At the WC level, CoNiGeSi in #99 (lattice parameters set to PtNiGeSi values) (remark: doubtful) shows a spin polarization near the Fermi level of -49.44 %.

According to DFT (PBEsol), TiMoNi4 in #216 has a spin polarization near the Fermi level of -0.46 % and a highest spin moment of any atom of 0.556 μ_B.

According to DFT (PBE), cubic perovskite barium ruthenate in #221 has a spin polarization near the Fermi level of -6.03 %.

According to DFT (PBEsol), FeCoB in #46 has a spin polarization near the Fermi level of -24.52 % and a highest spin moment of any atom of 1.943 μ_B.

According to DFT (PBEsol), Pb2RuSnO6 in P4/mmm (remark: doubtful) has a spin polarization near the Fermi level of 5.65 % and a highest spin moment of any atom of 0.866 μ_B.

According to DFT (PBE), Ba2Mn3As2O2 in I-4m2 (-3% uniaxial strain along [110]) (remark: doubtful) has a spin polarization near the Fermi level of -43.69 %.

At the r2SCAN meta-GGA level, NbVN2 in #123 (remark: doubtful) shows a spin polarization near the Fermi level of 25.74 % and a highest spin moment of any atom of 1.649 μ_B.

According to DFT (PBEsol), Fe4Se3Te in Pmm2 (+1% biaxial strain in the (001) plane) (remark: doubtful) has a spin polarization near the Fermi level of -39.40 % and an E_strain of 1.620 meV per atom.